compound; space group; system; method; remark; result
aluminum nitride; -; nearest-neighbor H_{i}–Y_{Al} pair, charge +1, atom: Al with 4 N at 1.85 to 1.98 Å, 2.1 Å from the defect; PBEsol ΔSCF on r²SCAN geometries; such values missed their lab check, which had only other elements; Al 2p XPS chemical shift relative to the defect-free host 0.81 eV
unsupported (100) nanosheet of 6 cation layers taken from the Pbcn polymorph of GeO2 (isostructural with α-PbO2); -; indices for (a, b, c) = (4.3, 5.3, 4.8) Å, 1 H2O(ads) per 25 Å² on each side; one-shot HSE06 on r²SCAN+rVV10 orbitals and geometries; not checked against measurements; "energy relative to bulk rutile (P42/mnm) and isolated H2O at 0 K 236.4 meV per cation; relative energy of the corresponding bulk phase (bulk rutile, P42/mnm, taken as zero) 115 meV per cation"
the reactant complex of the gas-phase protolysis Al(CH3CH(CH3)O)(CH3)2 + N2H4 → Al(CH3CH(CH3)O)(NH2NH)(CH3) + CH4; -; singlet; ωB97M-V//ωB97X-D3(BJ); not checked against measurements; enthalpy change from the free reactants at 298 K -108.2 kJ mol⁻¹
α-cristobalite SiO2(101) with 4.9 single silanols per nm²; -; "O atom (in C4H12NO3Si; bonded to O and Si) of the adsorbed product of the step O-SiMe2(NMe2)* + O3 → O-SiMe(NMe2)(OOOMe)* (earlier: SiMe2(NMe2)2 binds at O-H and loses NMe2 as HNMe2), coverage 0.61 per nm²"; r²SCAN+rVV10; the product may have lower forms; "d_O-O 1.51 angstrom; bond distance R(O–Si) 1.66 angstrom; height h above the top non-H atom of the adsorbate-free slab 2.7 angstrom"
GaSb (space group F-43m) doped with C to 1.1×10²¹ cm⁻³ (6.25% substitution of Sb); -; ordered neutral dopants, r2SCAN+rVV10 lattice parameters of the pristine host, spin-orbit coupling neglected; HSE06 on r²SCAN geometries; not checked against measurements; "L-valley energy relative to the conduction band minimum in the undoped host 0.178 eV; L-valley energy shift with respect to the CB edge due to doping 0.359 eV; Δ-valley energy at 0.81 Γ–X relative to the CBM (undoped) 0.527 eV; doping-induced change in the Δ-valley energy (k = 0.81 ΓX) relative to the conduction band edge 0.431 eV"
gaseous Pt(C2Me2)(CO)2; -; name: (2-butyne)dicarbonylplatinum; B2GP-PLYP-D3(BJ)//ωB97X-D3(BJ); "not checked against measurements; more diffuse functions might bind the anion more; the ion is at best metastable"; "electron affinity E(optimized neutral) − E(optimized anion) 0.06 eV; anion vertical electron detachment energy (VEDE) 0.09 eV"
atomic H adsorbed on Ir(211) precovered with 2.2 (MeCp) per nm²; -; lateral cell area: 1.82 nm²; optB88-vdW//rev-vdW-DF2; the same calculation in rev-vdW-DF2 missed its lab check on clean surfaces; formation energy relative to H2(g) -0.61 eV
CHC adsorbed on Rh(211) already carrying 19.7 O adatoms per square nanometre; -; lateral cell area: 1.07 nm²; r²SCAN+rVV10//rev-vdW-DF2; "the same calculation in rev-vdW-DF2 missed its lab check on clean surfaces; the surface itself rearranges; the energy of spin polarization is rev-vdW-DF2's; the layer rearranges into a higher form than its reference, and a lower one may exist; an adsorbed state may be short-lived; may include a further rebuilding of the surface; the slab's lower magnetic state isn't used"; "formation energy w.r.t. CH4(g) + H2(g) 3.70 eV; change in E_ads with respect to the pristine surface (positive = less strongly bound) 2.11 eV"
pristine Ru(0001); -; band of the antisymmetric C-H stretch of CH3 bonded to Al (2 modes per cell) at the reacting site before the step AlMe2* → AlMe* + Me* (earlier: AlMe3 monomer dissociates at its bond to Me), A_cell = 1.0 nm²; rev-vdW-DF2; "such values missed their lab check in r2SCAN+rVV10; one Me had left the Al atom beforehand, which the equation doesn't show; other bonds also changed, which the equation doesn't show"; intensity-weighted band center in the harmonic approximation 3010 cm^-1
amorphous In-Zn oxide (In:Zn = 2:1); -; In atom (bonded to 5 O at 2.05 to 2.32 Å), defect-free, quenched sample 4; LAK on r²SCAN geometries; "such values missed their lab check, which had only other elements; a learned potential made the glass"; C_Q (e²qQ/h) of ¹¹⁵In 318 MHz
amorphous In-Ga-Zn-O (In:Ga:Zn = 2:3:1); -; "Ga atom (neighbours O at 1.81, 1.81, 1.84 and 1.86 Å; nearest metal Ga at 3.16 Å), defect-free quenched configuration #6"; r²SCAN ΔSCF; "not checked against measurements; a learned potential made the glass"; Ga 2p XPS binding energy shift vs. the mean over Ga atoms in the defect-free film 0.15 eV
monoclinic hafnium dioxide; P21/c; Co_{i}, charge -1, atom: Hf with 7 O at 2.04 to 2.35 Å and 1 Co at 2.57 Å, 2.6 Å from the defect; r²SCAN ΔSCF; "such values missed their lab check, which had only other elements; the frozen core may make Hf's shifts 10 to 20% too large"; Hf 4f initial-state CLS vs. defect-free bulk -0.62 eV